Simulation summary

## an O vacancy near the interface of SiO2 on Si(001), 1.5 Å into the amorphous SiO2 from interface 2, at a site bonded to 2 Si
TASK results
remark: one site in one model; shallow levels aren't counted
single stable charge state over the full range of EF in the Si gap: 0.00 e

## Si(100)-(2×1) slab fully Cl-capped at the dimers, one Cl per dimer atom, etch step (*Si)SiCl3 → *SiCl + SiCl2(g) (SiCl2 leaving; once the site has reacted with 2 Cl2; Ge in place of one of the site's Si neighbours), 1.18 nm² cell
ωB97M-V//r²SCAN+rVV10 results
remark: r2SCAN+rVV10 missed its lab check on barriers; includes the strain of a crowded layer
Ea: 0.96 eV
transition-state energy relative to the adsorbed products: 0.26 eV
overall barrier including desorption (largest rise from any state to a later one): 0.96 eV

## gas-phase dissociation NFBr2⁻ (much stretched) → NFBr⁻ (as loosely held pieces) + Br
ωB97M-V//ωB97X-D3(BJ) results
remark: not checked against measurements
E_diss at 0 K: 1.54 eV

## hydroxylated monoclinic HfO2(-111) surface (2.3 terminal OH/nm², 2.3 bridging OH/nm²), O atom (in C2H7HfO3; bonded to H and Hf) of the adsorbed product of the step O-Hf(OMe)3* + H2O → O-Hf(OH)(OMe)2* + MeOH (earlier: Hf(OMe)4 monomer binds at O-H and loses OMe as MeOH), coverage 0.76 per nm²
r²SCAN ΔSCF on r²SCAN+rVV10 geometries results
remark: its lab check passed, but had no case like this; the product may have lower forms
oxygen 1s ionisation energy referred to the adsorbate-free surface's vacuum level after calibration against a single measured line: 537.03 eV
EB(O 1s) − EB(substrate O 1s): 1.83 eV
O 1s XPS shift due to initial-state effects, measured from the substrate's own peak: 0.35 eV
final-state relaxation term in BE(O 1s) − BE(substrate O 1s): 1.48 eV

## amorphous ternary oxide containing gallium and zinc in a mole ratio of 2 to 1, O atom (bonded to 3 Ga; 3.27 Å from the defect) at an O vacancy holding two H (charge 0; as two H on metals; the missing O was bonded to 3 Ga; nearest metals Ga at 1.6 Å, Ga at 2.2 Å, Ga at 3.1 Å, Zn at 3.2 Å and Ga at 3.3 Å)
DFT (r2SCAN) results
remark: such values missed their lab check; a learned potential made the glass
¹⁷O quadrupole coupling constant (C_Q): 4.64 MHz
electric-field-gradient (EFG) asymmetry η: 0.61

## one He atom on free-standing monolayer 1H-MoS2 with one Mo vacancy
rev-vdW-DF2 on r²SCAN+rVV10 geometries results
remark: r2SCAN+rVV10 missed its lab check on the few such cases measured
physisorption energy E_phys (negative if exothermic): -0.016 eV
energy of the local minimum inside the opening referenced to the gas-phase species: 0.73 eV

## fcc Ir(111) / Pd3Si-terminated Fe2P-type Pd2Si(0001) junction, listed from the bottom up, matched at 16:3 surface cells, strained by up to 1.5%, each crystal's close-packed rows turned from the last one's by 21°
r²SCAN + Landauer transport results
remark: this method missed its lab check on sharp joins of pure metals; an idealized interface
resistance-area product: 2.59 fΩ m²
average reflection probability R for electrons incident from the lower Ir side: 86.0 %
average reflection probability of electrons arriving from the overlying Pd2Si: 47.0 %
Landauer conductance per unit area: 0.2572 ×10¹⁵ S/m²

## clean (100) surface of germanium with p(2×2) ordering of buckled dimers, N atom (in C2H6N; bonded to 2 C, and to Ge of the surface) of the adsorbed product of the step SiMe3(NMe2) → SiMe3* + NMe2*, coverage 0.78 per nm²
PBEsol ΔSCF on r²SCAN+rVV10 geometries results
remark: not checked against measurements; the product may have lower forms
N 1s CLS (reference: N bonded to 2 C and 1 Si in gaseous TMSDMA): -1.26 eV

## anatase TiO2 with 2 Zr for Ti in 8 formula units, one quasi-random cell, stress-free, space group P-1
r²SCAN+rVV10 results
remark: not checked against measurements
shortest lattice parameter: 3.829 Å
median of the lattice constants a, b and c: 3.831 Å
largest lattice constant: 9.861 Å
cell volume per formula unit: 36.16 Å^3
largest atomic shift from an ideal position: 0.16 Å

## amorphous InGaZnO4 with OH (rearranged, 5.2 HCl adsorbed per nm²), removal of one surface atom as H2O(g), 1.16 nm² cell
RPBE//r²SCAN+rVV10 results
remark: not checked against measurements; a rebuilt layer, which a real surface needn't reach; an upper bound; one patch of a glass that a learned potential made
energy cost of removal at the easiest site found, with any ligands abstracted from the surface: 0.35 eV

## (In, Nb):ZrO2, antipolar orthorhombic Pbca, In/(all cations) = 12.5%, Nb/(all cations) = 12.5%, stress-free, one quasi-random Zr24In4Nb4O64 cell
HSE06 on r²SCAN+rVV10 geometries results
remark: not checked against measurements
calculated energy gap (counting any defect levels): 4.5 eV

## Mg,O-codoped wurtzite Al0.67Sc0.33N with 2.08% of the cation sites occupied by Mg and 2.08% of the anion sites by O, stress-free, one quasi-random Al31Sc16MgN47O cell, uniform polarization reversal through the layered hexagonal structure
HSE06 on r²SCAN+rVV10 geometries results
calculated energy gap (at the transition state): 3.0 eV

## the gas-phase reaction Hf(CH3)2Cp2 + Si(OH)(OSiH3)3 → Hf(CH3)Cp2(OH) + Si(CH3)(OSiH3)3, second reactant: a molecular model of a lone silanol; surface modeled: silica
transition-state theory with Eckart tunneling on ωB97M-V//ωB97X-D3(BJ) results
remark: not checked against measurements
log₁₀ of the rate coefficient in cm³ molecule⁻¹ s⁻¹ at 100 °C in the high-pressure limit: -27.0
log₁₀ of the rate coefficient in cm³ molecule⁻¹ s⁻¹ at 200 °C in the high-pressure limit: -25.4
log₁₀ of the rate coefficient in cm³ molecule⁻¹ s⁻¹ at 300 °C in the high-pressure limit: -24.3
log₁₀ of the rate coefficient in cm³ molecule⁻¹ s⁻¹ at 400 °C in the high-pressure limit: -23.5

## interstitial C at the coincidence interface of tetragonal MoSi2(110) with bcc Ta(110), one solute atom per 1.06 nm², matched at 3:7 surface cells, rotated by 24.7°, Ta strained by 1.4% and -3.1%
DFT (r2SCAN) results
remark: this method missed its lab check; an idealized interface, with no sites tried inside the Ta; the conductor would break within itself first
Rice-Wang strengthening energy per solute atom (positive = strengthening, negative = embrittling), solute remaining on the Ta surface: -0.90 eV
W_sep(segregated) − W_sep(clean), solute on the Ta free surface: -0.14 J/m2

## orthorhombic rhodium monosilicide (RhSi) [Pnma], Ge_Rh
RPBE results
remark: not checked against measurements
formation energy relative to the most stable Ge site in the extreme Rh-rich limit, where a native defect has zero formation energy: 5.42 eV
formation energy relative to the most stable Ge site in the extreme Si-rich limit, where a native defect has zero formation energy: 0.00 eV
relative formation energy of Ge (most stable site = 0) at chemical potentials midway between the two limits: 2.59 eV

## a free-standing (-201) film of 6 cation layers cut from β (C2/m) Ga2O3, indexed on a 12.2 × 3.0 × 5.8 Å cell, 2×1 cell, with 1 NH3 taken up on each face per 45 Å² cell
r²SCAN+rVV10 results
remark: not checked against measurements; sensitive to the arrangement of H
mean bond distance of OH bridging 3 cations on the side with the lower vacuum level: 2.07 Å
mean Bader charge on OH coordinated to 3 cations on the lower-vacuum-level side: -0.66 e

## amorphous-phase Na2Si2O5, reaction Na-O + H2O → Na-OH + H-O of one molecule with one Na-O bond, at one 2.33 Å bond picked as typical, with the attacked Na bonded to 5 O, and the leaving O to 1 Si and 3 Na at angles of 94°, 101° and 113° to the bond, in the product
r²SCAN+rVV10 results
remark: a learned potential made the glass; other bonds change too; the attacked bond doesn't fully break
net Bader charge of the sodium atom under attack: 0.86 e
partial charge (Bader) on the leaving O: -1.47 e
QTAIM charge of the molecule's O atom: -1.40 e
net Bader charge on the transferring H: 0.64 e

## amorphous ternary oxide containing indium and gallium in a mole ratio of 3 to 1, O atom (bonded to 3 Ga; 3.70 Å from the defect) at interstitial H (charge -1; as a hydroxyl; nearest metals In at 2.6 Å, Ga at 2.6 Å, In at 2.8 Å, In at 2.8 Å and In at 3.1 Å)
HSE06 on r²SCAN geometries results
remark: such values missed their lab check; a learned potential made the glass; it may ionize in a larger cell; metals trap two of the electrons, and in HSE06 such forms are almost never as stable as charge +1; includes a lasting rearrangement of the glass
¹⁷O quadrupole coupling constant (C_Q): 5.04 MHz

## amorphous multicomponent oxide with In, Ga and Zn cations in a mole ratio of 1:3:6, In atom (neighbours O at 2.03, 2.11, 2.14, 2.19 and 2.41 Å; nearest metal Ga at 3.18 Å; 4.86 Å from the defect) at an O vacancy (charge +1; the missing O was bonded to 2 Ga and 2 Zn; nearest metals Ga at 1.8 Å, Zn at 2.2 Å, Zn at 2.4 Å, Ga at 3.0 Å and Zn at 3.1 Å)
DFT (r2SCAN) results
remark: not checked against measurements; a learned potential made the glass; it may ionize in a larger cell; this method's Ga and In couplings were 30 to 70% too small in two measured radicals; the isotropic part lacks core polarization; this form is never the stable one in HSE06
¹¹⁵In isotropic hyperfine coupling constant: 173 MHz
smallest-magnitude principal value of the ¹¹⁵In hyperfine tensor: 170 MHz
¹¹⁵In A-tensor principal value (middle by absolute value): 171 MHz
¹¹⁵In A-tensor principal value (largest by absolute value): 177 MHz

## α-cristobalite SiO2(101) with 4.9 single silanols per nm², F atom (bonded to Si of the surface) of reacted ClF3 (split into ClF2HO (with OH from the slab, with no bond to the surface) and F (on Si)), coverage 0.61 per nm²
r²SCAN ΔSCF on r²SCAN+rVV10 geometries results
remark: not checked against measurements; other products may be lower
F 1s binding energy shift relative to the average over inequivalent F atoms bonded to Cl in gas-phase ClF3: -0.63 eV
initial-state part of the F 1s shift (relative to F bonded to Cl in gaseous ClF3, the mean over its unlike such atoms): -0.78 eV
final-state (screening) part of the F 1s shift (relative to F bonded to Cl in gaseous ClF3, the mean over its unlike such atoms): 0.15 eV

## the gas-phase dissociative ionization e⁻ + HfCl4(OH2) → HfCl3(OH2)⁺ + Cl + 2 e⁻
r²SCAN-D4//ωB97X-D3(BJ) results
remark: not checked against measurements
0 K thermochemical threshold energy: 11.23 eV

## gaseous Zn(dmae), name: (2-dimethylaminoethoxo)zinc
ωB97M-V//ωB97X-D3(BJ) results
remark: not checked against measurements; the ion is at best metastable
adiabatic ionisation potential (AIP): 6.55 eV

## gas-phase dissociative electron attachment e⁻ + VCp → V + Cp⁻
ωB97M-V//ωB97X-D3(BJ) results
remark: not checked against measurements; a ground state's spin is unsure
0 K thermochemical threshold energy: 1.62 eV

## ZrCl4 adsorbed on fluorinated rutile TiO2(110), with 5.2 terminal F and 5.2 bridging F per nm², coverage 0.87 per nm², intact
RPBE-D3//r²SCAN+rVV10 results
remark: not checked against measurements; depends on the slab's thickness; the surface is metastable, as it has a lower form
adsorption energy (negative if bound): -0.22 eV

## clean TiN(100) surface, SiH3(NSi2H6) adsorbed, 1.16 nm² cell
transition-state theory on r²SCAN+rVV10 results
remark: not checked against measurements
activation energy for molecular desorption from the Arrhenius equation at 250 °C: 1.84 eV
log10 A (s⁻¹), molecular desorption, 250 °C: 20.7
lg(k_des/s⁻¹), molecular desorption, T = 150 °C: -1.2
lg(k_des/s⁻¹), molecular desorption, T = 250 °C: 3.0
lg(k_des/s⁻¹), molecular desorption, T = 350 °C: 5.8
lg(k_des/s⁻¹), molecular desorption, T = 450 °C: 7.8

## amorphous multicomponent oxide with In, Ga and Zn cations in a mole ratio of 3:1:1, O atom (bonded to 4 In; 3.67 Å from the defect) at an O vacancy (charge 0; the missing O was bonded to 2 In and 2 Zn; nearest metals In at 1.8 Å, Zn at 2.0 Å, Zn at 2.1 Å, In at 2.4 Å and Zn at 3.2 Å)
DFT (r2SCAN) results
remark: not checked against measurements; a learned potential made the glass; with the core hole its sign may differ
initial-state O 1s core-level shift (CLS) from the mean O binding energy in the defect-free film: -0.01 eV
ΔEB(O 1s, initial state) with respect to the same site in the defect-free cell: -0.27 eV

## hydroxylated α-Al2O3(0001), with 15.3 bridging OH per nm², reaction O-H* + Ta(NMe2)5 → O-Ta(NMe2)4* + HNMe2 (first ligand exchange), 1.37 nm² cell
rev-vdW-DF2//r²SCAN+rVV10 results
remark: not checked against measurements; other bonds change too
net reaction energy including product desorption, from separated reactants to separated products: -0.07 eV

## O adatom on Ir(111) precovered with 3.9 CH per nm², 1.03 nm² cell
r²SCAN+rVV10//rev-vdW-DF2 results
remark: the same calculation in rev-vdW-DF2 missed its lab check on clean surfaces
formation energy ΔEf with respect to gaseous H2O and H2: 0.69 eV
ΔE_ads relative to the clean surface (positive = weaker adsorption): 0.27 eV

## aqueous half-reaction [Cu(CN)(H2O)4]⁺ + e⁻ ⇌ [Cu(CN)(H2O)3] + H2O, ligand, in any protonation state: cyanide
ωB97M-V/C-PCM//B3LYP-D4 with no outer waters and a literature proton hydration energy results
remark: the same calculation in ωB97M-V/SMD missed its lab check
standard half-cell reduction potential versus SHE: 1.10 V

## CuAu-I ordered InGaAs2 [P-4m2], Ga on As's site, an ordered alloy, in its lowest form at each charge
hybrid DFT (HSE06) results
remark: not checked against measurements
P_min (q = 0), lowest principal value of the elastic dipole tensor Pij (P > 0 for expansion): -9.8 eV
middle principal value of the elastic dipole tensor Pij at q = 0 (positive = expands the crystal): 5.5 eV
P1 in the 0 charge state (elastic dipole principal values ordered P1 ≥ P2 ≥ P3, positive for dilatation of the crystal): 6.8 eV

## an isolated pair of neutral Se and Xe atoms, lowest electronic state found, classical scattering by the repulsive part of the potential, by centre-of-mass energy
scalar-relativistic r²SCAN results
remark: not checked against measurements
diffusion cross section at 100 eV: 5.35 Å²
diffusion cross section at 300 eV: 3.28 Å²
diffusion cross section at 1000 eV: 1.79 Å²
diffusion cross section at 3000 eV: 0.932 Å²

## FE BaTiO3 (tetragonal, P4mm, (001) orientation) between the O-terminated (110) faces of two RuO2 electrodes shorted together, 11 cation planes thick, ending in BaO, rutile RuO2 strained to fit the film, single domain, at the interface that the polarization points toward
r²SCAN+rVV10 results
remark: not checked against measurements; an interface reacted
interfacial Ba–Ru contact density (Ba in the film, Ru in the electrode): 16.5 per nm²
shortest contact distance between film Ba and electrode Ru atoms: 3.31 Å
avg. contact length, film Ba to electrode Ru: 3.82 Å